Computed values

At the r2SCAN+D3 level, CdI2-type silicon disulfide [P-3m1] shows an exfoliation energy of 20.2 meV/Å².

According to r2SCAN+rVV10, Cs2K [I4/mmm] (no spin) has a formation energy of 0.0 eV per atom.

At the Eliashberg theory (on r2SCAN's linear response, with PBEsol's spin-orbit correction) level, Sc5Si2Te [Cmcm] (spin-orbit: if heavy) shows a superconducting temperature by isotropic Eliashberg theory of 0.0 K, a superconducting temperature by anisotropic Eliashberg theory in r2SCAN, with any correction for spin-orbit coupling of 0.1 K, an electron-phonon coupling λ of 0.35, a logarithmic mean energy of the phonons that couple in r2SCAN, with any correction for spin-orbit coupling of 19.2 meV, a Sommerfeld coefficient γ in r2SCAN, with any correction for spin-orbit coupling of 18.92 mJ/(mol K²) and a product of λ and the phonons' mean square energy in r2SCAN, with any correction for spin-orbit coupling of 177 meV².

At the r2SCAN+rVV10 level, Ag2CdZn3Ga2S8 [P1] shows a magnetic moment of 0.0 μB per atom.

At the r2SCAN level, Rh2Zn3 [I4/mmm] (spin-orbit: if heavy) shows a logarithmic mean energy of the phonons that couple of 13.0 meV and a product of λ and the phonons' mean square energy in r2SCAN, with any correction for spin-orbit coupling of 62 meV².

According to HSE06+D3, ordered CdTe0.8S0.2 [R3m] has a formation energy of -0.5 eV per atom.

At the r2SCAN level, the MnTiSe4(001) surface [P2/m] shows a surface energy of 0.0 J/m².

According to r2SCAN+rVV10, Bi2SnTe4 [R-3m] has a magnetic moment of 0.0 μB per atom.

According to r2SCAN+rVV10, the BiSb3Te6(10-17) surface [R3m] has a surface energy of 0.4 J/m².

According to r2SCAN+rVV10, the ordered WTe0.5S1.5(01-13) surface [P3m1] (remark: may be polar) has a surface energy of 1.1 J/m².

At the r2SCAN level, the Sc4ZrO(110) surface [C2/c] shows a surface energy of 1.4 J/m².

At the r2SCAN level, CuGa3P2Se2 [P-4m2] shows a calculated band gap of 0.8 eV.